Calculations on hexagonal close-packed Ar with MS1 (remark: doubtful) yield a harmonic average of the effective mass of holes over crystal directions of 4.007 mₑ.
Calculations on Li2GeTe3 (space group Cm, monoclinic) (chemically ordered, Cm) with HSE12 yield a harmonic average of the effective mass of holes over crystal directions of 0.264 mₑ.
With vdW-DF2, we obtain for HfZrS3Se (space group Pm) a harmonic average of the effective mass of holes over crystal directions of 0.859 mₑ, an arithmetic mean of the Voigt and Reuss shear moduli of 19.15 GPa, a polycrystalline Young's modulus (Hill) of 47.75 GPa and a Poisson's ratio from the Hill-averaged bulk and shear moduli of 0.247.
Calculations on Al5Sb3Se3 (space group Pmm2, orthorhombic) with r2SCAN+D4 yield a harmonic average of the effective mass of holes over crystal directions of 0.285 mₑ.
With rVV10, we obtain for C6H10BrNPbS2 (space group P-1) (remark: doubtful) a harmonic average of the effective mass of holes over crystal directions of 2.514 mₑ.
With r2SCAN, we obtain for a nanosheet of ScAlCl6 (remark: doubtful) a harmonic average of the effective mass of holes over crystal directions of 1.014 mₑ.
Calculations on Na4CdAs2 (space group R-3m, rhombohedral) with optB88-vdW yield a harmonic average of the effective mass of holes over crystal directions of 0.646 mₑ.
With r2SCAN, we obtain for La4Cu4O4SSe3 (space group P4mm, tetragonal) (-0.8% uniaxial strain parallel to [110]) a harmonic average of the effective mass of holes over crystal directions of 0.719 mₑ, an energy relative to the unstrained structure of 0.539 meV per atom and an applied uniaxial stress (σ > 0 for tension) of -1.133 GPa.
Calculations on Na3BiAs6Se12 (space group P-3, trigonal) with r2SCAN+rVV10 yield a harmonic average of the effective mass of holes over crystal directions of 0.851 mₑ.
Calculations on Y4GaScN6 (space group C2/m, monoclinic) with r2SCAN yield a harmonic average of the effective mass of holes over crystal directions of 0.445 mₑ.
With PBEsol, we obtain for Mg2BeCd3S6 (space group P3m1) a harmonic average of the effective mass of holes over crystal directions of 0.494 mₑ, an arithmetic mean of the Voigt and Reuss shear moduli of 16.97 GPa, a polycrystalline Young's modulus (Hill) of 46.71 GPa, an elastic stiffness c11 of 82.98 GPa and an elastic stiffness c12 of 50.61 GPa.
With r2SCAN, we obtain for SrNb2O6 (space group P-31m, trigonal) (pressure: 7.5 GPa) (remark: doubtful) a harmonic average of the effective mass of holes over crystal directions of 1.123 mₑ.
Calculations on 2H-InAgO2 with PBEsol (remark: doubtful: the gap is so narrow that the bands may be inverted) yield a harmonic average of the effective mass of holes over crystal directions of 1.167 mₑ.
Calculations on S (space group C2/c, monoclinic) ((100) in-plane biaxial strain of +0.75%) with r2SCAN+D3(BJ) yield a harmonic average of the effective mass of holes over crystal directions of 1.805 mₑ, an energy relative to the unstrained structure of 0.049 meV per atom and a ⟨σ_∥⟩ (tension positive) of 0.087 GPa.
With r2SCAN+D4, we obtain for delafossite LaCuO2 (space group R-3m, rhombohedral) (+1.6% biaxial (10-10) strain at constant perpendicular cell length) (remark: doubtful) a harmonic average of the effective mass of holes over crystal directions of 2.105 mₑ.
With BEEF-vdW, we obtain for Cs2BaZn2Te4 (space group C2/m, monoclinic) (remark: doubtful) a harmonic average of the effective mass of holes over crystal directions of 0.753 mₑ.
With LDA, we obtain for Zn2As2O7 (space group P-1, triclinic) a harmonic average of the effective mass of holes over crystal directions of 2.181 mₑ.
With revTPSS, we obtain for ordered Mo0.5W0.5N2 (space group P-6m2, hexagonal) a harmonic average of the effective mass of holes over crystal directions of 0.415 mₑ.
With SCAN, we obtain for Cs2Rb2Mg4Sb3As (space group I4mm, tetragonal) (cell parameters taken from Cs2K2Mg4Sb3As) a harmonic average of the effective mass of holes over crystal directions of 0.542 mₑ.
With LDA (VWN), we obtain for β-Zn2V2O7 a harmonic average of the effective mass of holes over crystal directions of 1.859 mₑ.
Calculations on SrMoO4 (space group I41/amd, tetragonal) with optB88-vdW (remark: doubtful) yield a harmonic average of the effective mass of holes over crystal directions of 6.914 mₑ.
Calculations on PbGe4O9 (space group C2, monoclinic) ([100] axis strained by +3.6%, remaining dimensions unchanged) with r2SCAN (remark: doubtful) yield a harmonic average of the effective mass of holes over crystal directions of 2.739 mₑ.
Calculations on WMoSSe3 (space group Pm) (-0.8% uniaxial strain along [010]) with r2SCAN+D3(BJ) yield a harmonic average of the effective mass of holes over crystal directions of 0.865 mₑ, an energy relative to the unstrained structure of 0.841 meV per atom and an applied uniaxial stress (σ > 0 for tension) of -1.613 GPa.
With r2SCAN+D3(BJ), we obtain for C10H4N4S4 (space group P21/c, monoclinic) (pressure: 6 GPa) (remark: doubtful) a harmonic average of the effective mass of holes over crystal directions of 0.731 mₑ.